r2SCAN + spin-orbit coupling gives Mn6RuRh (space group P4/mmm) a magnetocrystalline anisotropy K of 1.05 MJ/m³, a magnetocrystalline energy of 0.12 meV per magnetic atom, a μ₀H_K of 3.1 T, a magnetic hardness parameter of 1.33, a theoretical (BH)_max of 148 kJ/m³ and a total spin magnetisation (μ₀M_spin) of 0.86 T.
DFT (r2SCAN) predicts that Li8CeS6 (space group R-3) has a closest Li–S contact distance of 2.39 Å and a closest Ce–S contact distance of 2.72 Å.
DFT (r2SCAN) gives Cu6Zn5Ge (space group P2/m) a Re(ε) at 633 nm of -17 and an imaginary part of the dielectric constant at a wavelength of 633 nm of 15.
DFT (r2SCAN) gives Pm6NiSi2S14 (space group P3) an E_f of -1.9 eV atom⁻¹.